Simulation summary

Hf4ZrRh (space group P4/mmm) | PBEsol | single-crystal elastic constant C33 143.9 GPa | single-crystal elastic constant C44 68.32 GPa | Hill-averaged Poisson ratio 0.322 | longitudinal sound velocity vl (polycrystalline) 3.937 km/s | aggregate shear-wave velocity VS 2.018 km/s | Debye temperature (elastic) 247.4 K
Mg2VI6 (space group P-31m, no. 162) | rVV10 | single-crystal elastic constant C44 6.45 GPa | maximum local spin moment 2.720 μ_B | Hill-averaged Poisson ratio 0.276
TaNiAl2 (space group P4/mmm, no. 123) | PBEsol | Debye temperature (elastic) 434.6 K
FrTlCl3 (space group Fm-3m, no. 225) | PET-MAD-S 1.6+D3(BJ) (machine-learned potential) (remark: without LO-TO splitting) | highest phonon wavenumber at q = 0 (without LO–TO splitting) 223 1/cm
NaMnO4 (space group P21/c, no. 14), Fe substitutional on Mn, site fraction 1/4 | r2SCAN+rVV10 | net magnetic moment of the simulation cell (spin only) 1 μ_B | maximum local spin moment 0.685 μ_B
AgNiO2, thin film exposing the (001) face, approximately 7 Å thick, indexed in the ordered unit cell, with Cu on the outermost Ag sites | PBEsol | ⟨dNN⟩ 1.890 Å | thickness excluding van der Waals radii 5.215 Å | minimum distance d_min from a substitution site to any atom in the rest of the slab 1.891 Å
Ru4IrRh3Co2 (space group C2, no. 5) | PBEsol | theoretical bandgap 0.00 eV
(010)-oriented Cd3ZnS3Se surface (space group Cm, no. 8), 6.1 Å slab | HISS | theoretical bandgap 3.42 eV
SrPd2Al (space group R-3m), (10-10) surface, 10.0 Å film | r2SCAN (remark: doubtful) | density of states within about 0.2 eV of the Fermi energy 0.466 states/eV per atom
Sr2HFCl2 (space group P-4m2, no. 115), neutral vacancy on the Cl sublattice, calculated in a cell of 24 atoms | r2SCAN | net magnetic moment of the simulation cell (spin only) 1 μ_B | maximum local spin moment 0.018 μ_B
MnNi3Ga (space group C2/c), (010) surface, 12.9 Å film | PBEsol | work function φ 4.63 eV
Sc5In3N8 (space group P2/m, no. 10), neutral vacancy on the In sublattice (site 2 of 2), calculated in a cell of 32 atoms | r2SCAN | mean radial shift ⟨Δr⟩ of the defect's first neighbours (negative if inward) 0.124 Å | maximum change in position of a host atom 0.126 Å